At the HISS level, Fe3B [Pnma] (-1% biaxial strain in the (010) plane) shows a density of states N(E) averaged over approximately E$_{F}$ ± 0.4 eV of 0.206 states/eV per atom, a spin polarization P close to the Fermi level of -15.00 % and a largest on-site spin moment of 2.958 μ_B.

According to r2SCAN+D3(BJ), W$_{3}$S$_{2}$Se$_{4}$ [P3m1] has a formation energy per atom of -0.7 eV atom⁻¹.

According to DFT (PBEsol), Sr$_{2}$LaTaO$_{6}$ [R$\bar{3}$] has a theoretical band-gap energy of 3.6 eV.

According to DFT-LDA, Sn$_{3}$PtS$_{6}$Se$_{2}$ [P3m1] has a theoretical lowest direct bandgap of 1.249 eV.

At the DFT (PBEsol) level, ordered BaZnGe$_{0.5}$Sn$_{0.5}$ [P$\bar{6}$m2] (-3% strain applied along the [0001] axis) (remark: doubtful) shows a total energy per atom referenced to zero strain of 4.581 meV/atom.

At the HSE06 hybrid DFT level, ordered Y$_{2}$Ga$_{0.5}$Al$_{0.5}$N$_{3}$ [C2/m] shows a theoretical lowest direct bandgap of 2.538 eV.

At the TASK level, Mg6SiGe3 [Imma] shows a density of states N(E) averaged over approximately E$_{F}$ ± 0.4 eV of 0.241 states/eV per atom.

According to MACE-MPA-0 (machine-learned potential), PbSrSc4O8 [P-31m] has a lowest optical-branch frequency at the BZ center (negative for an imaginary mode) of -126.3 cm^-1.

According to PET-OMat-S (machine-learned potential), Ag$_{2}$Zn$_{3}$Al$_{3}$ [R32] has a formation energy per atom of 0.0 eV atom⁻¹.

At the SCAN+rVV10 level, TiNiSi-type TiPtGe (remark: doubtful: it includes the strain energy of another functional's geometry) shows a formation energy per atom of -1.0 eV atom⁻¹.

According to SOGGA, Ru$_{6}$BSi$_{2}$ [P$\bar{6}$2m] has a formation energy per atom of -0.3 eV atom⁻¹.

According to PBEsol+SOC, ordered Mg$_{0.5}$Hg$_{0.5}$MnS$_{0.5}$Te$_{1.5}$ [Pm] (remark: not the ground state) has a density of states N(E) averaged over approximately E$_{F}$ ± 0.2 eV of 0.098 states/eV per atom, a largest on-site spin moment of 4.270 μ_B and a largest orbital moment magnitude on any atom of 0.025 μ_B.